First-principles data

Calculations on CuRhSe4 (space group C2/m) with DFT-r2SCAN yield a Cu 3d orbital occupancy per atom of 9.6, an occupied Cu 3d band center relative to the Fermi level of -2.99 eV, a Rh 4d orbital occupancy per atom of 7.9, an occupied Rh 4d band center relative to the Fermi level of -2.83 eV, a Se 4p orbital occupancy per atom of 4.3 and an occupied Se 4p band center relative to the Fermi level of -3.69 eV.
With DFT-r2SCAN, we obtain for Ca1 Gd1 O2 (space group R3̄m, No. 166) (remark: metallic, and in good metals electrons carry most of the heat) a B/G ratio of 1.65, a longitudinal sound velocity of 6.01 km/s, a sound velocity v_T (shear mode) of 3.48 km/s, an average sound velocity of 3.86 km/s, a Θ_D of 476 K and a minimum lattice contribution to the thermal conductivity of 1.2 W/(m·K).
Calculations on HfIrPdGa (space group I-4m2) with DFT-r2SCAN yield an average net Bader charge per Hf atom of 1.77 e, an average net Bader charge per Ir atom of -1.39 e, an average net Bader charge per Pd atom of -0.66 e and an average net Bader charge per Ga atom of 0.28 e.
Calculations on Y4Ni2SnGe4 (space group C2/m) with DFT-r2SCAN (remark: metallic, and in good metals electrons carry most of the heat) yield a B/G ratio of 1.79, a longitudinal sound velocity of 4.93 km/s, a sound velocity v_T (shear mode) of 2.79 km/s, an average sound velocity of 3.10 km/s, a Θ_D of 341 K and a minimum lattice contribution to the thermal conductivity of 0.80 W/(m·K).
Calculations on In1 Np2 Se6 Tl3 (space group C2/m, No. 12) with r²SCAN+rVV10 yield a magnetic moment per atom of 0.67 Bohr magnetons per atom.
Calculations on InSbTe3 (space group Pnma) with DFT-HSE06 yield a computed VBM–CBM gap of 0.90 eV.
Calculations on Mo1 S2 Se1 Te1 W1 (space group P3m1, No. 156) with r²SCAN+rVV10 yield a shortest Mo–S bond length of 2.43 Å, a shortest W–S bond length of 2.43 Å, a shortest W–Se bond length of 2.53 Å and a shortest Mo–Te bond length of 2.68 Å.
Calculations on Be2 F8 Rb3 (space group R3̄m, No. 166) with DFT-r2SCAN yield a ratio of absorption cross-section to particle volume for a small sphere suspended in water at wavelengths of 400 to 700 nm of 2.2 μm²/μm³ and a ratio of absorption cross-section to particle volume for a small sphere suspended in water at wavelengths of 700 to 1350 nm of 2.5 μm²/μm³.
With DFT-r2SCAN, we obtain for Mg6 Rh5 Zn1 (space group Immm, No. 71) a principal component of the electric field gradient at the zinc site of 2.85 ×10²¹ V/m², a quadrupole asymmetry parameter for zinc of 0.68, an absolute value of the nuclear quadrupole coupling constant of zinc of 8.40 MHz and a highest nuclear quadrupole resonance frequency of zinc of 2.34 MHz.
Calculations on CaInPuCl6 (space group P-31c) with r²SCAN+U yield a valence band edge splitting ΔE_v between spin channels of 0.28 eV and an energy of the other spin channel's band edge above the conduction band minimum of 1.65 eV.
With r²SCAN+U shifted to the HSE06 gap, we obtain for CeH2CP2O6 (space group C2/m) a lowest photon energy with direct absorption coefficient α_dir ≥ 1 μm⁻¹ of 3.08 eV, a computed onset–gap separation (E_onset − E_gap) of 0.04 eV, a lowest photon energy with direct absorption coefficient α_dir ≥ 10 μm⁻¹ of 3.27 eV, a direct absorption coefficient at 589 nm of 0.00 per μm and a theoretical maximum power conversion efficiency of a 0.5 μm thick solar cell from direct absorption of 3.7 %.
Calculations on Co1 La2 O6 Pd1 (space group R3̄, No. 148) with r²SCAN+U yield a m_n* parallel to the (001) plane of 3.1 mₑ and an electron m* (∥ c) of 2.6 mₑ.
With DFT-r2SCAN, we obtain for Cs1 Np1 O8 S2 (space group P2₁/c, No. 14) a Np spin moment magnitude (with SOC) of 3.44 Bohr magnetons and a total m_s (with SOC) of 3.89 μB per formula unit.
Calculations on LaCeOs2As2O2 (space group P4mm) with DFT-HSE06 yield a computed VBM–CBM gap of 0.00 eV.
With r²SCAN+rVV10, we obtain for Cs2Sc2NpS6 (space group C2/m) a shortest Sc–S bond length of 2.61 Å, a shortest Np–S bond length of 2.69 Å and a shortest Cs–S bond length of 3.43 Å.
With DFT-r2SCAN, we obtain for Fe1 La1 Ni2 (space group P6₃/mmc, No. 194) a La 5d orbital occupancy per atom of 2.3, an occupied La 5d band center relative to the Fermi level of -2.32 eV, a La 4f orbital occupancy per atom of 0.2, an occupied La 4f band center relative to the Fermi level of -1.75 eV, a Fe 3d orbital occupancy per atom of 6.6 and an occupied Fe 3d band center relative to the Fermi level of -2.86 eV.